DFT results

| formula | symmetry | case | theory | highest local vibrational mode (LVM) frequency with only this atom allowed to move [cm^-1] | Einstein wavenumber along the intermediate principal axis (all other atoms fixed) [cm^-1] | lowest vibrational wavenumber from the single-atom partial Hessian (all other atoms frozen) [cm^-1] |
|---|---|---|---|---|---|---|
| sapphire (aluminum(III) oxide) | - | C(O) center, charge 0, C2 symmetry, atom: the defect's C, with 4 Al as neighbours | DFT (r2SCAN) | 826 | 608 | 398 |
| boron nitride (BN) | F-43m, #216 | nearest-neighbor C(N)–Be(B) pair, charge 0, C3v symmetry, atom: the defect's C, with 3 B and 1 Be as neighbours | DFT (r2SCAN) | 971 | 952 | 666 |